Calculated properties

| compound | case | functional | remark | result |
|---|---|---|---|---|
| HfCp2Me2 adsorbed on 4H-SiC(0001), with one OH on each top Si atom | coverage 1.02 per nm², intact | r²SCAN+rVV10 | an idealized termination | deformation energy of the surface 0.02 eV; deformation energy of the adsorbate 0.01 eV; interaction energy of the deformed adsorbate and surface -0.66 eV; nonlocal dispersion term of the adsorption energy -0.49 eV |
| HfCl4 on hydroxylated β-Ga2O3(010) (5.8 terminal and 5.8 bridging OH per nm²) | coverage 0.73 per nm², intact | r²SCAN+rVV10 | - | deformation energy of the surface 1.05 eV; deformation energy of the adsorbate 1.41 eV; interaction energy of the deformed adsorbate and surface -4.98 eV; nonlocal dispersion term of the adsorption energy -0.47 eV; zero-point energy change on adsorption 0.02 eV; highest harmonic wavenumber of the adsorbate 358 cm-1 |
| Ta(NtBu)(NEt2)3 adsorbed on hydroxylated α-Al2O3(0001), with 15.3 bridging OH per nm² | coverage 0.73 per nm², intact | r²SCAN+rVV10 | - | deformation energy of the surface 0.01 eV; deformation energy of the adsorbate 0.08 eV; interaction energy of the deformed adsorbate and surface -1.28 eV; nonlocal dispersion term of the adsorption energy -0.93 eV |
| SiH3 bound to hydroxylated monoclinic HfO2(-111), areal OH densities: terminal 2.3/nm², bridging 2.3/nm² | coverage 0.76 per nm², intact | r²SCAN+rVV10 | - | deformation energy of the surface 2.40 eV; deformation energy of the adsorbate 0.50 eV; interaction energy of the deformed adsorbate and surface -3.96 eV; nonlocal dispersion term of the adsorption energy -0.23 eV; zero-point energy change on adsorption 0.17 eV; highest harmonic wavenumber of the adsorbate 2071 cm-1 |
| benzotriazole adsorbed on α-cristobalite SiO2(101) with 4.9 single silanols per nm² | coverage 0.61 per nm², intact | r²SCAN+rVV10 | - | deformation energy of the surface 0.32 eV; deformation energy of the adsorbate 0.05 eV; interaction energy of the deformed adsorbate and surface -1.50 eV; nonlocal dispersion term of the adsorption energy -0.32 eV |
| aniline adsorbed on bare Si(100), with buckled dimers (p(2×2)) | coverage 0.85 per nm², intact | r²SCAN+rVV10 | - | deformation energy of the surface 0.80 eV; deformation energy of the adsorbate 2.54 eV; interaction energy of the deformed adsorbate and surface -5.46 eV; nonlocal dispersion term of the adsorption energy -0.43 eV |
| adsorbed AlCl3 on a hydroxylated rutile SnO2(110) slab with 4.7 terminal OH and 4.7 bridging OH per square nanometre | coverage 0.78 per nm², intact | r²SCAN+rVV10 | a bond of the surface opens | deformation energy of the surface 1.18 eV; deformation energy of the adsorbate 0.96 eV; interaction energy of the deformed adsorbate and surface -4.41 eV; nonlocal dispersion term of the adsorption energy -0.39 eV; zero-point energy change on adsorption 0.04 eV; highest harmonic wavenumber of the adsorbate 745 cm-1 |
| aniline adsorbed on bare Ni(111) | coverage 1.20 per nm², intact | r²SCAN+rVV10 | - | deformation energy of the surface 0.26 eV; deformation energy of the adsorbate 1.01 eV; interaction energy of the deformed adsorbate and surface -3.50 eV; nonlocal dispersion term of the adsorption energy -0.80 eV |
| H2S on bare h-La2O3(0001) | coverage 0.83 per nm², intact | r²SCAN+rVV10 | at best metastable, as a reacted form is lower in r2SCAN+rVV10 | deformation energy of the surface 0.03 eV; deformation energy of the adsorbate 0.01 eV; interaction energy of the deformed adsorbate and surface -0.49 eV; nonlocal dispersion term of the adsorption energy -0.14 eV; zero-point energy change on adsorption 0.06 eV; highest harmonic wavenumber of the adsorbate 2457 cm-1 |
| SiMe3Cl adsorbed on bare θ-TaN(0001), ending in Ta | coverage 1.12 per nm², intact | r²SCAN+rVV10 | the surface is metastable, as it has a lower form; at best metastable, as a reacted form is lower in r2SCAN+rVV10 | deformation energy of the surface 0.12 eV; deformation energy of the adsorbate 0.34 eV; interaction energy of the deformed adsorbate and surface -1.46 eV; nonlocal dispersion term of the adsorption energy -0.51 eV |
| SiH4 on AlN(10-10) with full OH coverage of the top Al atoms and full H coverage of the top N atoms (one per atom) | coverage 1.08 per nm², intact | r²SCAN+rVV10 | the surface is metastable, as it has a lower form | deformation energy of the surface 0.01 eV; deformation energy of the adsorbate 0.00 eV; interaction energy of the deformed adsorbate and surface -0.32 eV; nonlocal dispersion term of the adsorption energy -0.16 eV; zero-point energy change on adsorption 0.05 eV; highest harmonic wavenumber of the adsorbate 2240 cm-1 |
| MeOH adsorbed on fluorinated monoclinic ZrO2(-111), with 18.0 F per nm² | coverage 0.75 per nm², intact | r²SCAN+rVV10 | the surface is metastable, as it has a lower form; a bond of the surface opens | deformation energy of the surface 0.57 eV; deformation energy of the adsorbate 0.04 eV; interaction energy of the deformed adsorbate and surface -1.89 eV; nonlocal dispersion term of the adsorption energy -0.22 eV; zero-point energy change on adsorption 0.09 eV; highest harmonic wavenumber of the adsorbate 3424 cm-1 |